Task: estimate the DFT-PBE result for wurtzite GaN (P63mc) (+1.5% biaxial strain in the (0001) plane, other dimensions held).
Answer: ΔE vs. the undeformed cell 6.903 meV/atom and avg. in-plane stress (+ = tension) 6.362 GPa

Q: What does PET-OMAD-S (machine-learned potential) give for antifluorite Rb2Te (Fm-3m) (-3% uniaxial strain along [001])?
A: The ΔE vs. the undeformed cell is 2.269 meV/atom and the axial stress under uniaxial loading (tensile positive) is -0.449 GPa.

Task: estimate the PET-OMat-S (machine-learned potential) result for alpha-zirconium (-1.2% uniaxial strain along [11-20]).
Answer: ΔE vs. the undeformed cell 0.779 meV/atom and axial stress under uniaxial loading (tensile positive) -0.825 GPa

Task: estimate the DFT-PBEsol result for tetragonal B<sub>2</sub>AsSb (P-4m2) (+3% biaxial strain in the (100) plane, other dimensions held).
Answer: ΔE vs. the undeformed cell 25.74 meV/atom and avg. in-plane stress (+ = tension) 8.287 GPa

Task: estimate the Stillinger-Weber (force field) result for zinc-blende ZnS (F-43m) (+2% biaxial strain in the (001) plane, other dimensions held).
Answer: ΔE vs. the undeformed cell 7.483 meV/atom and avg. in-plane stress (+ = tension) 2.906 GPa

Q: What does CHGNet 0.3.0 (machine-learned potential) give for hcp silver (P6<sub>3</sub>/mmc) (+1% uniaxial strain along [1-100])?
A: The ΔE vs. the undeformed cell is 0.264 meV/atom and the axial stress under uniaxial loading (tensile positive) is 0.493 GPa.

Q: What does DFT (LDA) give for tetragonal germanium dioxide (+4.5% biaxial strain in the (100) plane, other dimensions held)?
A: The ΔE vs. the undeformed cell is 60.68 meV/atom and the avg. in-plane stress (+ = tension) is 20.73 GPa.

Task: estimate the SevenNet-0 (machine-learned potential) result for rock-salt hafnium nitride (+3% biaxial strain in the (001) plane, other dimensions held).
Answer: ΔE vs. the undeformed cell 38.85 meV/atom and avg. in-plane stress (+ = tension) 16.52 GPa

Task: estimate the LAK result for rhombohedral B<sub>2</sub>PSb (R3m) (+3% biaxial strain in the (0001) plane).
Answer: ΔE vs. the undeformed cell 25.10 meV/atom and avg. in-plane stress (+ = tension) 8.337 GPa

Q: What does DFT-r2SCAN give for TiSi3C4 (P-4m2) (+2% biaxial strain in the (001) plane)?
A: The ΔE vs. the undeformed cell is 9.688 meV/atom and the avg. in-plane stress (+ = tension) is 7.161 GPa.

Task: estimate the PET-MAD-S 1.6 (machine-learned potential) result for B3 beryllium telluride (+1.2% biaxial strain in the (110) plane).
Answer: ΔE vs. the undeformed cell 2.565 meV/atom and avg. in-plane stress (+ = tension) 1.480 GPa

Q: What does PET-OMat-S (machine-learned potential) give for diamond (carbon) (+0.8% biaxial strain in the (001) plane)?
A: The ΔE vs. the undeformed cell is 2.326 meV/atom and the avg. in-plane stress (+ = tension) is 8.308 GPa.